At the PET-MAD-S 1.6 (machine-learned potential) level, Ge3S2Sb2SeTe3 [No. 8] shows a formation energy of -0.1 eV per atom. At the LDA level, As2GaIn5N4 [No. 8] shows a formation energy of -0.3 eV per atom. At the SevenNet-0 (machine-learned potential) level, dolomite-type B2CaO6Sn shows a formation energy of -2.5 eV per atom. At the RPBE level, Ga3Al2InN6 [P31m] shows a formation energy of -0.5 eV per atom. At the PET-OMat-S (machine-learned potential) level, intermetallic PdAuSn8 [No. 21] shows a formation energy of -0.2 eV per atom. According to PBEsol, BCu2GaSe4 [No. 82] has a formation energy of -0.3 eV per atom. According to PBE, ordered Si0.75Ge0.25O2 [No. 156] (remark: doubtful: it includes the strain energy of another functional's geometry) has a formation energy of -2.4 eV per atom. At the PBE level, cesium silver sulfide (Cs5AgS3) [No. 189] shows a formation energy of -0.8 eV per atom. At the LAK level, BiGe2SbTe5 [No. 8] (remark: doubtful: it includes the strain energy of another functional's geometry) shows a formation energy of 0.0 eV per atom. At the PET-OMAD-S (machine-learned potential) level, intermetallic MgAl4 [No. 2] (remark: doubtful) shows a formation energy of 0.0 eV per atom. According to PBE+D3(BJ), lead tin oxide (PbSn3O4) [No. 38] has a formation energy of -1.3 eV per atom. According to r2SCAN, AsBaCdF [No. 129] has a formation energy of -2.1 eV per atom. According to PBEsol, titanium tin oxide (TiSn3O8) [No. 148] has a formation energy of -2.0 eV per atom. At the AM05 level, In6P2SbAs3 [Pm] (remark: doubtful: it includes the strain energy of another functional's geometry) shows a formation energy of -0.2 eV per atom. At the PET-OMat-S (machine-learned potential) level, Fe3NiAu4 [P2/m] shows a formation energy of 0.1 eV per atom. At the MACE-MPA-0+D3(BJ) (machine-learned potential) level, lutetium scandium nitride (LuSc2N3) [No. 71] shows a formation energy of -2.1 eV per atom. At the rVV10 level, stishovite (SiO2) [P42/mnm] (remark: doubtful: it includes the strain energy of another functional's geometry) shows a formation energy of -2.7 eV per atom. In the lab, SiO2 (P42/mnm) shows a formation enthalpy of -874.4 kJ/mol (stishovite, 298 K). According to PBE+D3(BJ), ordered Ge0.5Si0.5O2 [No. 5] has a formation energy of -2.2 eV per atom. According to PBE, gamma-CMo has a formation energy of -0.2 eV per atom. In the lab, CMo (P-6m2) shows a formation enthalpy of -8.4 kJ/mol, or -0.0435 eV/atom (simple hexagonal, 298 K). At the r²SCAN+D3(BJ) level, BiSb3Se3Te3 [No. 8] shows a formation energy of -0.2 eV per atom. According to MACE-MPA-0 (machine-learned potential), chalcopyrite P2SiZn has a formation energy of -0.3 eV per atom. When it is measured, the formation enthalpy is -123.9 kJ/mol. At the PW91 level, Cl6Cs2Ge [No. 225] (remark: doubtful: it includes the strain energy of another functional's geometry) shows a formation energy of -1.4 eV per atom. Experimentally, it has a formation enthalpy of -1451 kJ/mol (single crystal, 298 K). According to PBE+D3(BJ), zirconium molybdenum oxide (ZrMo2O8) [No. 164] has a formation energy of -2.4 eV per atom. According to PET-OMAD-S (machine-learned potential), Al3B3N3P2Sb [No. 189] (remark: doubtful: it includes the strain energy of another functional's geometry) has a formation energy of -0.2 eV per atom. At the SevenNet-0 (machine-learned potential) level, BaAg2S2 [P-3m1] shows a formation energy of -0.9 eV per atom. At the AM05 level, ordered Ta0.5Nb0.5B [No. 38] (remark: doubtful: it includes the strain energy of another functional's geometry) shows a formation energy of -0.9 eV per atom. According to PBEsol, BaO6SnSrTi [No. 216] has a formation energy of -2.8 eV per atom. At the PBEsol level, Al3GaPSb3 [No. 38] shows a formation energy of -0.1 eV per atom. According to PET-OMat-S (machine-learned potential), GeNi2Ru2Si [No. 156] has a formation energy of -0.3 eV per atom. According to BLYP, Ge2LaNbO8 [No. 119] has a formation energy of -2.2 eV per atom. At the AM05 level, B2 CoFe [No. 221] (remark: doubtful: it includes the strain energy of another functional's geometry) shows a formation energy of 0.0 eV per atom. According to PBEsol, NaSScTe [No. 160] has a formation energy of -1.5 eV per atom.